Crystal	Space group	Case	Functional	Remark	Result
Cd9AlZn14O24	P31m	-	LDA	-	calculated gap between the highest occupied and lowest unoccupied levels 0.000 eV
Ni8Al(001)	I4/mmm	film thickness 5.2 Å	PBEsol	-	density of electronic states g(E) within roughly 0.2 eV on either side of the Fermi level 1.655 states/eV per atom; spin polarization near the Fermi level -67.89 %; largest atomic spin magnetic moment 0.617 μB
Ga4BAs5	R3m	neutral Vac_Ga defect (site 1 of 4), 40-atom supercell, referenced to the pure elements	r2SCAN	doubtful: two programs disagree under PBEsol	E_form 3.0 eV
Li2YLuF8	I-4	-	LDA	-	me* 0.57 m_e
ScTaCr4	F-43m	neutral Vac_Cr defect, 24-atom supercell	HSE06	-	density of electronic states g(E) within roughly 0.4 eV on either side of the Fermi level 0.643 states/eV per atom
BaPtGa	P213	neutral Vac_Ga defect, 24-atom supercell, referenced to the pure elements	PET-OMAD-S (machine-learned potential)	-	E_form 2.2 eV
CsCl-type LiTl(110)	-	film thickness 7.2 Å	HISS	-	work function φ 3.8 eV
HfTiSi	-	thin film exposing the (101) face, film thickness ~10 Å, plane indexed on the ordered lattice	HSE06	-	density of electronic states g(E) within roughly 0.2 eV on either side of the Fermi level 0.695 states/eV per atom
CoAl6Si2	P-62m	-	PET-OMat-S (machine-learned potential)	-	enthalpy of formation -0.1 eV/atom
magnesium acetylide (MgC2)	P42/mnm	Br_Mg defect, substitution level 1/16	HSE06	-	length of lattice vector a 3.935 Å; lattice constant c 5.027 Å; ΔV/V (per-atom volumes) 1.939 %
Hf3Zr2Se7Te3	P3m1	P_Se defect (site 6 of 7), substitution level 1/21	HSE06+D3(BJ)	-	density of electronic states g(E) within roughly 0.4 eV on either side of the Fermi level 0.112 states/eV per atom
Pb2SnSSe2(11-20)	P-3m1	film thickness 8.5 Å	HSE06	-	calculated smallest direct gap 1.547 eV
Hf2TeSe	Pc	-	PET-OMat-S (machine-learned potential)	-	VRH shear modulus G 61.58 GPa; Young's modulus (Voigt–Reuss–Hill average) 157.4 GPa; highest phonon frequency at q = 0 for the cell used in the calculation 217.2 cm-1; E_mix (ref. HfSe and HfTe, both I41md) 55.18 meV per atom; ν (Hill average) 0.278; aggregate compressional wave velocity VP 4.306 km s⁻¹
Pr3Tl	Pm-3m	neutral Tl vacancy, 32-atom cell	HISS	-	density of electronic states g(E) within roughly 0.4 eV on either side of the Fermi level 0.690 states/eV per atom; spin polarization near the Fermi level 17.46 %; largest atomic spin magnetic moment 2.439 μB
SrB2C2	-	(100) film, about 8 Å thick ({110} on the underlying tetragonal axes)	HSE06	-	EA 3.2 eV
CaLaAuZn	F-43m	Ni_Au defect, substitution level 1/8	r2SCAN	-	density of electronic states g(E) within roughly 0.4 eV on either side of the Fermi level 0.661 states/eV per atom
YZnSn	P63/mmc	Lu_Y defect (next to 6 Zn), substitution level 1/12	mBEEF	-	density of electronic states g(E) within roughly 0.4 eV on either side of the Fermi level 0.180 states/eV per atom
Sn2Ge5Si	Pmm2	As_Si defect, substitution level 1/4	r2SCAN	-	length of lattice vector a 4.180 Å; length of lattice vector b 4.169 Å; lattice constant c 11.79 Å; average bond length at the dopant site (4 nearest neighbors) 2.623 Å; ΔV/V (per-atom volumes) 1.262 %
Sc6IrCo5(010)	Cmmm	film thickness 13.1 Å	HSE06	-	magnetization M 0.2 μB per atom
Mg4PbP2As2	P4/mmm	-	r2SCAN	-	density of electronic states g(E) within roughly 0.4 eV on either side of the Fermi level 0.480 states/eV per atom
TaCo2B4	Immm	(010) surface, 7.8 Å film	BEEF-vdW	-	density of electronic states g(E) within roughly 0.2 eV on either side of the Fermi level 0.478 states/eV per atom
Heusler YAg2In	-	-	MS-PBEl	doubtful: it includes the strain energy of another functional's geometry	enthalpy of formation -0.5 eV/atom
AuAlS2	P42/m	neutral Au vacancy, 32-atom cell	r2SCAN+D3(BJ)-ATM	-	calculated maximum gap around the Fermi energy 3.000 eV; calculated gap between the highest occupied and lowest unoccupied levels 0.243 eV
LaNiAu2	Cmcm	-	rev-vdW-DF2	-	density of electronic states g(E) within roughly 0.2 eV on either side of the Fermi level 0.531 states/eV per atom